Calculations on MgThBr6 (space group C2/m) with DD-RSH-CAM yield a theoretical energy band gap of 5.7 eV. Calculations on MgLiCsS$_2$ (space group I-4m2) with PBE0 yield a mean atomic volume of 25 Å^3/atom. With PBEsol, we obtain for Bi$_2$MgS$_6$ (space group C2/m) (remark: without LO-TO splitting) a top zone-centre optical mode of 509 cm-1. With PBEsol, we obtain for InLiRb$_2$F$_6$ (space group Fm-3m) a lowest q = 0 optical phonon frequency ν$_{opt}$ (minus sign if imaginary) of 87.01 cm-1. Calculations on Hf$_3$GeO$_8$ (space group Immm) with PBEsol (remark: without LO-TO splitting) yield a top zone-centre optical mode of 804 cm-1. With r2SCAN, we obtain for AlPS$_4$ (space group I-4) (remark: doubtful) a hole conductivity effective mass (directional harmonic mean) of 1.040 m₀. With PBEsol, we obtain for NaC$_2$N$_2$Br (space group C2/m) (remark: without LO-TO splitting) a top zone-centre optical mode of 2141 cm-1. With r2SCAN, we obtain for Ti3ZrC4 (space group P-6m2) (on the lattice of Hf3ZrC4) a theoretical energy band gap of 0.0 eV. Calculations on ordered InSe$_{0.75}$S$_{0.25}$ (space group R3m) with rVV10 yield a mean atomic volume of 30 Å^3/atom. With HSE06, we obtain for ordered Rb$_{0.5}$Cs$_{0.25}$K$_{0.25}$AgS (space group C2/m) a lowest q = 0 optical phonon frequency ν$_{opt}$ (minus sign if imaginary) of 43.86 cm-1. With AM05, we obtain for InPd$_5$ (space group P-62m) an E$_{form}$ of -0.3 eV per atom. Calculations on Zr3Ti3Ge2As (space group P-62m) with MACE-MPA-0 (machine-learned potential) yield a bulk elastic modulus of 147 GPa. With PBEsol, we obtain for InB$_4$PSb$_4$ (space group I-4) a S-wave velocity of the polycrystalline material of 3.378 km/s and a θ$_D$ from the mean sound velocity of 418.7 K. With HLE16, we obtain for Co$_3$KCs$_2$Se$_6$ (space group C2/m) (biaxially strained by +1.2% in the (100) plane) a theoretical E$_g$ (direct) of 0.757 eV. With PBEsol+SOC, we obtain for InPb$_3$O (space group Pm-3m) a mean density of states in a window of roughly ±0.2 eV centred on E$_F$ of 0.409 states/eV per atom. With PBEsol, we obtain for NaSbSe$_2$ (space group R-3m) a lowest q = 0 optical phonon frequency ν$_{opt}$ (minus sign if imaginary) of 76.19 cm-1. With HSE06, we obtain for V$_3$C$_2$N (space group Immm) (under biaxial strain of +1.5% in the (001) plane, other dimensions fixed) (remark: without LO-TO splitting) a top zone-centre optical mode of 695 cm-1. With LDA, we obtain for BeZn3S4 (space group P-43m) (+1.6% uniaxial strain along [001]) a theoretical energy band gap of 2.8 eV. Calculations on ordered GaP$_{0.2}$As$_{0.8}$ (space group I-4) with GFN1-xTB (tight binding) yield an arithmetic mean of the Voigt and Reuss shear moduli of 30.33 GPa, a Young's modulus (Voigt–Reuss–Hill average) of 77.62 GPa, a second-order elastic constant C$_{11}$ of 93.48 GPa, a second-order elastic constant C$_{12}$ of 38.50 GPa, a second-order elastic constant C$_{13}$ of 44.44 GPa and a second-order elastic constant C$_{33}$ of 86.91 GPa. Calculations on ordered Mg$_{0.75}$Cd$_{0.25}$Ge$_2$ (space group R-3m) with vdW-DF2 yield a mean atomic volume of 24 Å^3/atom. Calculations on AlB$_2$N$_3$ (space group Imm2) (-0.5% uniaxial deformation along [010]) with HSEsol yield a theoretical energy band gap of 4.3 eV. With r2SCAN, we obtain for GeS2 (space group Fdd2) (+3% shear strain between [001] and [010]) (remark: without LO-TO splitting) a top zone-centre optical mode of 434 cm-1. Calculations on ZnScCd$_2$ (space group F-43m) with HSE06 (remark: doubtful: it includes the strain energy of another functional's geometry) yield an E$_{form}$ of -0.2 eV per atom. Calculations on Bi$_4$AsPSe$_3$S (space group Cm) with r2SCAN (remark: doubtful) yield an electron band mass of 0.23 m₀.